Formula  Space group  Theory  Arithmetic mean of the Voigt and Reuss shear moduli [GPa]  Young's modulus E in the Hill approximation [GPa]  C11 [GPa]  C12 [GPa]  C13 [GPa]  C33 [GPa]
In2PSb  P-4m2  vdW-DF-cx  23.14  60.17  87.06  24.25  39.52  71.42
hexagonal MoCo2  P6_3/mmc, #194  PET-OMat-S (machine-learned potential)  108.5  275.3  359.6  117.6  123.3  334.4